Formula, Space group, Case, Method, Remark, Result
wet chemical oxidation of the Si-Si bond of SiH(OH)2-SiH3 (Si cluster model) with aqueous H2SO5, -, "3 additional explicit water molecules, 1 M preassociated etchant, single-step oxidation", ωB97M-V/SMD//B3LYP-D4, this method missed its lab check; the change with temperature is unreliable, "overall free-energy barrier ΔG‡ (80 °C, largest climb from the reactants or any earlier minimum) 91.6 kJ/mol; log10 k (Eyring, per bond, k in s⁻¹, 80 °C, 1 M preassociated etchant) -0.7; overall free-energy barrier ΔG‡ (130 °C, largest climb from the reactants or any earlier minimum) 101.5 kJ/mol; log10 k (Eyring, per bond, k in s⁻¹, 130 °C, 1 M preassociated etchant) -0.2"
3C-GaP, -, "S_P–Mg_Ga pair, global-minimum configuration found for each charge state", r²SCAN, not checked against measurements, "relaxation volume in charge state 0 7.2 Å^3; rate of change of formation energy with (001) in-plane biaxial tensile strain at charge 0 -45 meV/%; strain derivative of the defect formation energy for uniaxial stress along [110] (tensile strain positive), charge state 0, minimum over defect orientations -25 meV/%; rate of change of the formation energy with uniaxial-stress tensile strain along [110], q = 0, highest value over orientations -19 meV/%"
amorphous GaZnO_x (Ga/Zn = 1/5), -, "O atom (bonded to 1 Ga and 3 Zn; to 1 Ga and 2 Zn without the defect; 3.61 Å from the defect) at interstitial H (charge -1; as a hydroxyl; nearest metals Zn at 2.4 Å, Zn at 2.5 Å, Zn at 2.5 Å, Zn at 2.6 Å and Ga at 2.8 Å)", r²SCAN, "not checked against measurements; a learned potential made the glass; metals trap two of the electrons, and in HSE06 such forms are almost never as stable as charge +1; includes a lasting rearrangement of the glass; without the cell's charged background, about 0.2 eV higher per unit of positive charge; with the core hole its sign may differ", "O 1s binding energy shift in the initial-state approximation, relative to the O mean in the pristine film -0.35 eV; O 1s BE shift (initial state only, same atom, defective minus pristine) -0.03 eV"
reaction Mo(C6H6)* → Mo(cyclo[CCHCHCHCHCH])* + H* on Mo/Si-terminated tetragonal MoSi2(110), -, -, optB88-vdW//rev-vdW-DF2, the same calculation in rev-vdW-DF2 missed its lab check, barrier height from the adsorbed reactant to the transition state 1.13 eV
ScAl7N8, #8, "point defect Pt_Sc, chemically ordered alloy", DD-RSH-CAM, a further charge may be stable, lower limit of the stable charge states -3 e
4H-SiC, P63mc, "C on Si's site next to Cl on C's site, 4H polytype, charge 0, Cs symmetry, atom: the defect's C, with 3 C as neighbours", r²SCAN, -, largest principal self-force constant with all other atoms frozen 23.9 eV/Å²; intermediate principal value of the onsite force-constant tensor Φii (all other atoms clamped) 23.4 eV/Å²; smallest eigenvalue of the on-site force-constant matrix with all other atoms held fixed 11.7 eV/Å²
HfB2, #191, point defect Nb_i, r²SCAN, not checked against measurements; may not be converged with the cell's size; it pushes an atom of B off its site, solution energy of Nb relative to bulk Nb 14.50 eV
conversion of Ni(CH3NC(CH3)NCH2) to Ni plus CH3NC(CH3)NCH2 (all adsorbed) on a NiAl(100) slab terminated by Al atoms, -, -, rev-vdW-DF2, this method missed its lab check; the saddle has no imaginary mode on a rigid slab; an earlier saddle may be higher, barrier height from the adsorbed reactant to the transition state 0.83 eV
amorphous InGaO_x (In/Ga = 3/1), -, "O atom (neighbours In at 2.09 Å (which has 5 O), In at 2.16 Å (6 O), In at 2.21 Å (5 O); 2.58 Å from the defect) at interstitial H (charge -1; as H on metal; nearest metals In at 1.7 Å, In at 2.0 Å, In at 3.0 Å, In at 3.3 Å and In at 3.4 Å)", r²SCAN, "not checked against measurements; a learned potential made the glass; usually not the lowest form at this charge; without the cell's charged background, about 0.2 eV higher per unit of positive charge; with the core hole its sign may differ", "O 1s binding energy shift in the initial-state approximation, relative to the O mean in the pristine film -0.02 eV; O 1s BE shift (initial state only, same atom, defective minus pristine) -0.46 eV"
fluorinated monoclinic HfO2(001) surface with 7.6 bridging F atoms per nm², -, "Cl atom (bonded to Si, and to Hf of the surface) of intact adsorbed SiMe3Cl, at a coverage of 0.95/nm²", HSE06 ΔSCF on r2SCAN+rVV10 geometries, "not checked against measurements; one of several forms of this termination; the surface is metastable, as it has a lower form; at best metastable, as a reacted form is lower", Cl 2p3/2 binding energy shift relative to Cl bonded to Si in gas-phase trimethylchlorosilane 0.35 eV
bixbyite In2O3, #206, "point defect Be_In, In site with C2 symmetry, +3 charge state, Be off-center, free-carrier scattering neglected, defect concentration 1×10²⁰ cm⁻³", PBEsol (partly with r2SCAN force constants) + T-matrix and Boltzmann transport, the same calculation in r2SCAN missed its lab check on dopants that give free carriers; the defect's scattering is probably a little low, phonon thermal conductivity at room temperature with defect-induced force-constant changes but no mass difference 9.52 W/(m·K)
diffusion of the interstitial H along the coincidence interface of Si-terminated NiSi2(111) with N-terminated TiN(111), -, "matched at 7:12 surface cells, rotated by 10.9°, TiN strained by -2.8% and -2.8%", RPBE, the same calculation in r2SCAN missed its lab check; an idealized interface, segregation energy of the defect from the NiSi2 lattice interior (negative = trapped at the boundary) -1.62 eV
Al8SbAs7, #216, "point defect Te_Sb, chemically ordered alloy", DD-RSH-CAM + a hydrogenic model with r2SCAN's band mass, this method missed its lab check, ε(0/+) − Ev 1.75 eV; donor ionization energy (0/+) 0.03 eV
zincite (ZnO), -, "Na_Zn–Ag_Zn pair, charge -1, spin 1/2, about Cs symmetry, nucleus: Zn with 4 O at 1.92 to 1.97 Å, 3.27 Å from the atom with the most spin, mean of 2 alike", r2SCAN on HSE06 geometries, sensitive to the k-mesh, ⁶⁷Zn quadrupolar coupling constant CQ -7.28 MHz; Voronoi spin population of the atom 0.005 electrons
"step SiH2I2* → SiH2I* + I* on I-precovered NiSi(111) (Ni/Si termination, 5.2 I nm⁻²)", -, surface cell area 1.16 nm², harmonic transition-state theory on RPBE//rev-vdW-DF2, the surface itself rearranges, "log10(reaction probability per collision from the gas) at 300 °C, site blocking by the layer ignored -28.6"
gas-phase abstraction Pt(MeCp)(CH3)3 + CF3 → Pt(MeCp)(CH2)(CH3)2 + CHF3, -, -, PW6B95-D3(BJ)//ωB97X-D3(BJ), the same calculation in ωB97M-V missed its lab check on activation energies, "enthalpy of activation at 298 K (doublet pathway, from separated reactants) 13.4 kJ/mol"